Calculated properties

B3LYP-D4/C-PCM with no outer waters run on aqueous [SnF5(H2O)]⁻ ion, singlet octahedral complex finished: shortest bond length from Sn to F = 1.985 Å, longest bond length from Sn to F = 1.990 Å, bond length from Sn to water = 2.215 Å